Simulation summary

| Crystal | Symmetry | Case | Functional | Remark | Result |
|---|---|---|---|---|---|
| NiO₂ | - | neutral Ni vacancy in a sheet, under -1.5% of biaxial strain in its plane, 36-atom cell | PBEsol | - | out-of-plane distance between the outermost atoms 1.971 Å; avg. 1NN radial relaxation around the defect (+ outward, − inward) 0.082 Å; greatest distance moved by any host atom 0.084 Å |
| hexagonal TaBaS₃ | P6₃/mmc | Nb-for-Ta substitution, 25% Nb | r2SCAN | doubtful | density of states N(E) averaged over approximately E_F ± 0.4 eV 0.237 states/eV per atom |